First-principles data

compound; case; method; remark; result
CH₃NHCH₂* → CH₃NHCH* + H* on Al/Co-terminated CoAl(110); -; r2SCAN+rVV10//rev-vdW-DF2; "not checked against measurements; the slab's lower magnetic state isn't used"; reaction energy with each species adsorbed separately -0.48 eV
Cu + Hf system (two neutral atoms in free space); lowest electronic state found, head-on collision, by centre-of-mass energy; scalar-relativistic Hartree-Fock; not checked against measurements; "distance of closest approach r_0 at E = 300 eV 0.854 Å; distance of closest approach r_0 at E = 1000 eV 0.646 Å; distance of closest approach r_0 at E = 3000 eV 0.4715 Å"